Calculated properties

Cr2Tl (space group I4/mmm), +1% uniaxial strain along [001] | PBEsol | lowest q = 0 optical phonon frequency ν_opt (minus sign if imaginary): 122.4 cm^-1
L12 TaIr3 | vdW-DF-C09 | lowest q = 0 optical phonon frequency ν_opt (minus sign if imaginary): 129.7 cm^-1
CdZnSeTe (space group P3m1) | PET-OMAD-S (machine-learned potential) | lowest q = 0 optical phonon frequency ν_opt (minus sign if imaginary): 35.35 cm^-1
MgCd3S2Se2 (space group P3m1) | PBEsol | lowest q = 0 optical phonon frequency ν_opt (minus sign if imaginary): 30.40 cm^-1
Ga2Ge2Te5 (space group P-3m1), on the lattice of Sc2Ge2Te5 | rVV10 | lowest q = 0 optical phonon frequency ν_opt (minus sign if imaginary): -63.94 cm^-1
CoNiSi4 (space group P4/mmm) | PET-OMat-S (machine-learned potential) | lowest q = 0 optical phonon frequency ν_opt (minus sign if imaginary): 161.9 cm^-1
Al3P2As (space group P3m1) | PBE+D3 | lowest q = 0 optical phonon frequency ν_opt (minus sign if imaginary): 78.66 cm^-1
HfZr3O8 (space group Pmm2), +3% biaxial strain in the (010) plane, other dimensions held | PBE | lowest q = 0 optical phonon frequency ν_opt (minus sign if imaginary): -74.69 cm^-1
B2PN, 2D form, -3% biaxial strain in its plane | MACE-MPA-0 (machine-learned potential) (remark: doubtful: it relaxed to a cell whose proportions differ from the given one's by over 8%) | lowest q = 0 optical phonon frequency ν_opt (minus sign if imaginary): -146.9 cm^-1
TiWGe (space group P-62m) | PET-OMat-S (machine-learned potential) | lowest q = 0 optical phonon frequency ν_opt (minus sign if imaginary): 98.29 cm^-1
MoCoGe (space group P-62m) | PET-OMat-S (machine-learned potential) | lowest q = 0 optical phonon frequency ν_opt (minus sign if imaginary): 96.07 cm^-1
AgAl (space group P-6m2), +1.6% biaxial strain in the (0001) plane | PET-MAD-S 1.6 (machine-learned potential) | lowest q = 0 optical phonon frequency ν_opt (minus sign if imaginary): 124.6 cm^-1
LiAgClBr (space group P4/mmm), -2.4% biaxial strain in the (100) plane | PBE+D3 | lowest q = 0 optical phonon frequency ν_opt (minus sign if imaginary): -84.44 cm^-1
ZrGeO4 (space group P4/mmm) | r2SCAN | lowest q = 0 optical phonon frequency ν_opt (minus sign if imaginary): -540.3 cm^-1
Hf2SnSiO8 (space group I-4m2) | SevenNet-l3i5 (machine-learned potential) | lowest q = 0 optical phonon frequency ν_opt (minus sign if imaginary): 66.25 cm^-1
InGa3AlAs5 (space group Imm2) | SevenNet-0 (machine-learned potential) | lowest q = 0 optical phonon frequency ν_opt (minus sign if imaginary): 46.35 cm^-1
TiGe3O8 (space group Immm), on the lattice of SiGe3O8 | PBEsol | lowest q = 0 optical phonon frequency ν_opt (minus sign if imaginary): 82.81 cm^-1 | average ε_∞: 4.931 | n_∞ (orientational average): 2.221
α′-Ag3In, +1.6% biaxial strain in the (111) plane | r2SCAN+D4 | lowest q = 0 optical phonon frequency ν_opt (minus sign if imaginary): 87.22 cm^-1
2H-gallium phosphide | PBE+D4 | lowest q = 0 optical phonon frequency ν_opt (minus sign if imaginary): 72.04 cm^-1
WSe2, sheet, on the lattice of PtSe2 | PET-MAD-S 1.6 (machine-learned potential) | lowest q = 0 optical phonon frequency ν_opt (minus sign if imaginary): 151.4 cm^-1
Cd2Zn2S3Se (space group P3m1), +3% biaxial strain in the (0001) plane, other dimensions held | Stillinger-Weber (force field) | lowest q = 0 optical phonon frequency ν_opt (minus sign if imaginary): 47.11 cm^-1
InGa2As3 (space group I-4m2), -0.8% biaxial strain in the (001) plane | PBEsol | lowest q = 0 optical phonon frequency ν_opt (minus sign if imaginary): 53.16 cm^-1
Li4WO4 (space group I4/m) | MACE-MPA-0 (machine-learned potential) (remark: doubtful: it relaxed to a cell whose proportions differ from the given one's by over 8%) | lowest q = 0 optical phonon frequency ν_opt (minus sign if imaginary): 176.3 cm^-1
titanium dioxide (space group P42/nmc), on the lattice of HfO2 | PBE | lowest q = 0 optical phonon frequency ν_opt (minus sign if imaginary): -135.6 cm^-1
ordered Mg0.5Zn0.5Se (space group R-3m), at 1.5 GPa | LDA (remark: doubtful) | lowest q = 0 optical phonon frequency ν_opt (minus sign if imaginary): 53.33 cm^-1
matlockite (PbFCl) (space group P4/nmm) | AM05 | lowest q = 0 optical phonon frequency ν_opt (minus sign if imaginary): 50.19 cm^-1
Ru3PtNi3Ge4 (space group P3m1) | MACE-MPA-0 (machine-learned potential) | lowest q = 0 optical phonon frequency ν_opt (minus sign if imaginary): 48.77 cm^-1
TiNiSi (space group F-43m) | PBE | lowest q = 0 optical phonon frequency ν_opt (minus sign if imaginary): 293.5 cm^-1 | birefringence Δn (n_e − n_o): 0.000
LaCrO3 (space group Pnma), on the lattice of YCrO3 | PBE | lowest q = 0 optical phonon frequency ν_opt (minus sign if imaginary): 90.32 cm^-1
tin diselenide (space group P-3m1), on the lattice of PtSe2 | LDA | lowest q = 0 optical phonon frequency ν_opt (minus sign if imaginary): 192.3 cm^-1
CaZnF2I2 (space group R-3m) | PET-MAD-S 1.6+D3(BJ) (machine-learned potential) | lowest q = 0 optical phonon frequency ν_opt (minus sign if imaginary): -83.20 cm^-1
ordered Sc0.5In0.5N (space group R-3m) | PBE | lowest q = 0 optical phonon frequency ν_opt (minus sign if imaginary): 98.94 cm^-1